compound, space group, case, functional, remark, result
surface reaction SiF₃N(CH₃)₂_ads → N(CH₃)₂_ads + SiF₃_ads at the Ni/Si-terminated (111) surface of NiSi, -, -, harmonic transition-state theory on optB88-vdW//rev-vdW-DF2, the same calculation in rev-vdW-DF2 missed its lab check on barriers, "log10 of the forward rate coefficient in s⁻¹ at 200 °C 10.1; log10 of the forward rate coefficient in s⁻¹ at 300 °C 10.4; log10 of the forward rate coefficient in s⁻¹ at 400 °C 10.7; log10 of the backward rate constant in site⁻¹ s⁻¹ at 300 °C and unit coverages 1.5; log10 γ at 300 °C, γ = reaction probability per gas-surface collision -1.9"
H₂Se adsorbate on the clean (111) surface of copper, -, "coverage 1.14 per nm², intact", RPBE, -, shortest bond from adsorbate Se to surface Cu 2.67 Å
rutile germanium(IV) oxide, #136, "Hᵢ–Vac_Ge center, charge -2, spin 1/2, about Cs symmetry, nucleus: O with 2 Ge at 1.78 Å, 2.79 Å from the atom with the most spin, mean of 2 alike", DFT-HSE06, -, isotropic part of the ¹⁷O hyperfine tensor -6.12 MHz; anisotropic part b of the ¹⁷O hyperfine interaction (A∥ = a_iso + 2b) -3.06 MHz; local spin population from Voronoi analysis 0.016 electrons; s contribution to the site's PAW-sphere spin magnetisation 0.001 electrons; integrated p spin density inside the atomic PAW sphere 0.014 electrons
gas-phase reaction Si(CH3)3(OC(CF3)(CHC(CF3)(O))) → Hhfac + Si(CH2)(CH3)2, -, Hhfac: hexafluoroacetylacetone (enol), RPBE//PBE0-D3(BJ), not checked against measurements, ΔH_rxn at 298 K 227.9 kJ mol⁻¹
Al_ad on Al-terminated RhAl(210) (CsCl type), -, "ideal cut, lowest-energy termination", RPBE, not checked against measurements, "effective formation energy, measured from the perfectly stoichiometric bulk crystal at 300 °C 1.21 eV"
bilayer of WSSe (Se-W-S from the bottom) on WSe2 midway between AbA BcB and AbA CaC stacking, -, "sites lettered from the bottom, anions in capitals, strained to a common lattice", optB86b-vdW, not checked against measurements, electrostatic potential difference (vacuum above minus vacuum below) -715.0 mV
Be-doped tetragonal (P42/nmc) Hf₀.₅Zr₀.₅O₂ with Be on 9.38% of cation sites and compensating vacancies on 4.69% of O sites, -, "stress-free, one quasi-random Zr15Hf14Be3O61 cell", DFT (LDA), not checked against measurements, calculated energy gap (counting any defect levels) 3.77 eV
platinum gallium phosphide Pt₅GaP, #123, r2SCAN structure, r2SCAN + Boltzmann transport with a constant mean free path, "this method missed its lab check; the lattice has imaginary phonons at 295 K in one or more functionals; the bands' parts of the mean Hall coefficient nearly cancel, so unequal scattering could change even its sign", Hall carrier density at 295 K from the absolute value of the average Hall coefficient 1.17 ×10²² cm⁻³; Hall mobility at 295 K divided by the mean free path in nm 1.41 cm2/V·s
reaction SnCl(NH₂)(g) + e⁻ → SnCl(g) + NH₂⁻(g), -, -, PBE0-D3(BJ)//ωB97X-D3(BJ), not checked against measurements, thermochemical onset at 0 K 2.63 eV
Ce-alloyed polar Pca2₁ HfO₂ with Ce on 6.25% of cation sites, -, "(001) film at -1% biaxial strain, one quasi-random Hf30Ce2O64 cell, single domain, axis 1 the long one and 3 along the polarization as counted from fluorite", DFT-PBEsol, not checked against measurements, C11 413 GPa; C22 397 GPa; C33 398 GPa; C23 143 GPa; C13 134 GPa; C12 176 GPa
Al-Lu compound Al₂Lu, #227, Al_Lu, r2SCAN + dilute-defect thermodynamics, not checked against measurements, "apparent defect formation energy at 300 °C, stoichiometric composition 1.71 eV; effective defect formation energy E_f,eff from the local Arrhenius slope of concentration at 300 °C, off-stoichiometric with 0.2 at.% excess Al 0.00 eV; effective defect formation energy E_f,eff from the local Arrhenius slope of concentration at 300 °C, off-stoichiometric with 0.2 at.% excess Lu 3.42 eV"
amorphous indium gallium zinc oxide with an atomic ratio of In:Ga:Zn = 4:2:3, -, "In atom (bonded to 5 O; to 6 O without the defect; 2.40 Å from the defect) at an O vacancy (charge 0; the missing O was bonded to 2 In and 2 Ga; nearest metals Ga at 1.5 Å, Ga at 1.9 Å, In at 2.4 Å, In at 2.5 Å and Zn at 3.5 Å)", HSE06 on r2SCAN geometries, "such values missed their lab check, which had only other elements; a learned potential made the glass; it may ionize in a larger cell", quadrupole coupling constant C_Q of ¹¹⁵In -151 MHz
Al3Li, Pm-3m, "randomly placed Al atoms on Li sites, 5.8 per 100 lattice sites, or 23% of the Li sites", DFT-PBEsol, -, "atomic RMSD from ideal lattice sites 0.01 Å; largest principal strain against the perfect crystal at equal volume (in any cell, uncertain by up to 2 points) 0.4 %"
C₂H₄ adsorbed on the Mo(110) surface, -, -, detailed balance with unit sticking on rev-vdW-DF2, this method missed its lab check on binding energies, log10 of the thermal desorption rate constant k_des in s⁻¹ at 200 °C -2.2; log10 of the thermal desorption rate constant k_des in s⁻¹ at 300 °C 1.1; log10 of the thermal desorption rate constant k_des in s⁻¹ at 400 °C 3.4
free pair of neutral germanium and palladium atoms, -, "lowest electronic state found, the interaction energy over the bare nuclei's repulsion", scalar-relativistic r2SCAN, not checked against measurements, screening function at an interatomic distance of 0.3 Å 0.130; screening function at an interatomic distance of 0.35 Å 0.101; screening function at an interatomic distance of 0.4 Å 0.0805; screening function at an interatomic distance of 0.45 Å 0.0654; screening function at an interatomic distance of 0.5 Å 0.0519; screening function at an interatomic distance of 0.6 Å 0.0330
gaseous GaMeBr2, -, name: dibromo(methyl)gallium, B2GP-PLYP-D3(BJ)//ωB97X-D3(BJ), -, ionisation energy (vertical) 10.38 eV